Computed values

## Sn4S2Se5Te (P3m1)
r2SCAN+D3(BJ) results
DOS within ~0.4 eV of EF: 0.138 states/eV per atom

## hexagonal AuSrAs (No. 187), (0001) biaxial strain, ε = +2.4%
DFT (r2SCAN) results
εzz (z normal to the (0001) plane): -1.369 %

## HfTiCoIn (P4mm)
PET-OMat-S (machine-learned potential) results
lowest Γ-point phonon frequency excluding acoustic modes (imaginary reported as negative): 80.55 1/cm

## L12 Pt₃V, under biaxial strain of +3% in the (001) plane, other dimensions fixed
MEAM (force field) results
strain-induced change in total energy: 44.10 meV per atom
direction-averaged in-plane stress σip (positive for tension): 15.26 GPa

## monoclinic C₂H₁₂B₂N₂ (No. 14), under 6 GPa pressure
HSE06+D3 results
longest H bond length in the first coordination shell: 1.216 Å
change in cell volume: -19.04 %

## rhombohedral TiHfFeLiO₆ (No. 146)
PBEsol+SOC results
magnetization M: 0.50 μ_B/atom

## rhombohedral TiMnBr₆ (No. 148)
DFT (PBEsol) results
lowest Γ-point phonon frequency excluding acoustic modes (imaginary reported as negative): 57.37 1/cm

## langasite-type SnGa₅La₃O₁₄, under biaxial strain of -3% in the (0001) plane, other dimensions fixed
DFT (PBEsol) results
remark: doubtful
harmonic mean of the directional hole effective masses: 3.372 m_e

## monoclinic Mn₃MoB₄ (No. 6)
DFT (r2SCAN) results
DOS within ~0.2 eV of EF: 0.244 states/eV per atom
spin polarisation of the electronic states near the Fermi level: 10.92 %
maximum spin magnetic moment on a single atom: 2.710 μ_B

## trigonal Zr₅S₄Se₆ (No. 156)
MS0 results
remark: doubtful: it includes the strain energy of another functional's geometry
E_form: -1.53 eV/atom

## orthorhombic Zr₂AlLiO₆ (No. 25)
DFT (PBEsol) results
average electron effective mass: 0.54 m_e

## Sc6PtSe2 (P-62m)
DFT (PBEsol) results
E_form: -1.03 eV/atom

## InGa2BP4 (Pm)
hybrid DFT (HSE06) results
calculated density: 4.211 g cm⁻³
mean NN distance: 2.200 Å

## rhombohedral InSc₂Te (No. 166)
PBEsol+SOC results
remark: doubtful: it includes the strain energy of another functional's geometry
E_form: -0.72 eV/atom

## monoclinic Al₅InSb₆ (No. 6), (001) biaxial strain, ε = -1%
HSE06@PBE results
calculated E_gap: 1.57 eV

## monoclinic WZnO₄ (No. 15)
hybrid DFT (HSE06) results
calculated E_gap: 4.57 eV

## cubic InPd₂Pr (No. 225), in the unit cell of PrAg₂In
DFT (PBEsol) results
magnetization M: 0.54 μ_B/atom

## tetragonal AgPt₆Zr (No. 123), (001) biaxial strain, ε = +1.2%
MS-PBEl results
DOS within ~0.2 eV of EF: 0.860 states/eV per atom
strain-induced change in total energy: 3.657 meV per atom
direction-averaged in-plane stress σip (positive for tension): 3.079 GPa

## rhombohedral Y₄SeS₂ (No. 166)
r2SCAN+rVV10 results
calculated density: 4.938 g cm⁻³
mean NN distance: 2.746 Å
unit-cell edge length a: 3.893 Å
lattice constant c: 38.33 Å
average distance from the Y site to the atoms in its nearest-neighbour shell: 2.786 Å

## trigonal GaCo₃Mn₂ (No. 164)
MACE-MPA-0 (machine-learned potential) results
elastic stiffness constant C44: 82.72 GPa
VRH Poisson's ratio: 0.264
polycrystalline longitudinal sound velocity: 6.003 km/s
polycrystalline shear wave velocity: 3.400 km/s
Debye temperature (elastic): 493.7 K

## tetragonal Sn₃Mg (No. 123)
hybrid DFT (HSE06) results
DOS within ~0.4 eV of EF: 0.451 states/eV per atom

## orthorhombic Bi₂O₂S (No. 58)
DFT (PBEsol) results
average electron effective mass: 0.18 m_e

## GeBiSbTe₄, 2D sheet
optB88-vdW results
valence band maximum below the vacuum level: 5.18 eV

## trigonal Zn₅CuO₆ (No. 156)
LAK results
remark: doubtful: it includes the strain energy of another functional's geometry
E_form: -1.61 eV/atom

## orthorhombic ZrSi₄C₃Ge₂ (No. 44)
DFT-LDA results
E_form: 0.08 eV/atom

## cubic Ti₇LaO₁₂ (No. 204)
hybrid DFT (HSE06) results
magnetization M: 0.35 μ_B/atom

## orthorhombic ZnCu₂I₄ (No. 42)
DFT (PBEsol) results
remark: doubtful: it relaxed to a cell whose proportions differ from the given one's by over 8%
E_form: -0.50 eV/atom

## monoclinic AuPd₃Sc₄ (No. 6)
MACE-MPA-0 (machine-learned potential) results
lowest Γ-point phonon frequency excluding acoustic modes (imaginary reported as negative): 62.86 1/cm

## orthorhombic Tl₆Co₅Mn (No. 65)
hybrid DFT (HSE06) results
magnetization M: 1.23 μ_B/atom

## tetragonal FeNaCs₂ClF₅ (No. 107)
hybrid DFT (HSE06) results
magnetization M: 0.50 μ_B/atom

## monoclinic Rh₈RuOs (No. 10), (100) biaxial strain, ε = -1%
DFT (r2SCAN) results
calculated E_gap: 0.00 eV

## monoclinic NbTi₂Te₄ (No. 12)
TM results
DOS within ~0.2 eV of EF: 0.707 states/eV per atom
spin polarisation of the electronic states near the Fermi level: 8.58 %
maximum spin magnetic moment on a single atom: 0.458 μ_B